Calculated properties

r2SCAN meta-GGA gives tetragonal O1 P1 Ru1 Y1 (P4/nmm, #129) a volume of 16 Å³/atom.
r2SCAN meta-GGA gives monoclinic Ca2 N4 Sn1 Zr1 (P2/m, #10) (at 4 GPa) a lowest optical phonon at the zone centre (negative if imaginary) of 103.2 cm⁻¹.
PET-MAD-S 1.6 (machine-learned potential) predicts that rhombohedral Ba1 Ga1 Pt1 Sr1 (R3m, #160) (at 2 GPa) (remark: without LO-TO splitting) has a highest zone-center phonon of 191 cm-1.
DFT (PBEsol) gives cubic Hf3 O1 Zr1 (Pm-3m, #221) (remark: doubtful: two programs disagree under PBEsol) a resistivity at 300 K of 18 μΩ cm.
r2SCAN meta-GGA predicts that trigonal Li1 Te2 Y1 (P3m1, #156) has a volume of 31 Å³/atom.
HSE06+BSE predicts that rhombohedral boron nitride (-0.75% biaxial strain in the (0001) plane) has a binding energy of the lowest direct exciton of 0.837 eV, an energy of the lowest bright exciton of 5.250 eV and a refractive index at 589 nm with excitons of 2.196. When unstrained BN (hexagonal, P63/mmc) is measured, the exciton binding energy is 130 meV, or 0.13 eV. When unstrained BN (phase not stated) is measured, the refractive index is 2.117 (at 589 nm, 4-coordinate polymorph).
HSE06 hybrid DFT gives Cd2Zn3Te5 (I-4m2) (+2.4% shear strain between [100] and [001]) a lowest optical phonon at the zone centre (negative if imaginary) of 33.91 cm⁻¹.
r2SCAN meta-GGA gives tetragonal Hf1 Mo3 V4 (P4/mmm, #123) a density of 9.255 g/cm³, a mean distance to the nearest neighbour of 2.665 Å, a lattice constant a of 4.364 Å, a lattice constant c of 6.313 Å and a mean distance from the Hf site to its 8 nearest neighbours of 2.752 Å.
N12-SX predicts that hexagonal As1 In1 Ru1 (P-62m, #189) has a density of states within about 0.2 eV of the Fermi level of 0.371 states/eV per atom.
GAM gives monoclinic sodium manganese dioxide (NaMnO2) (P2/c, #13) a magnetic moment of 0.0 μB/atom.
vdW-DF2 gives tetragonal Ag1 Ta2 W2 (I4/mmm, #139) (remark: doubtful: it relaxed to a cell whose proportions differ from the given one's by over 8%; without LO-TO splitting) a highest zone-center phonon of 193 cm-1.
evGW0@PBEsol gives scheelite-type barium tungstate (I4_1/a, #88) a calculated band gap of 7.4 eV.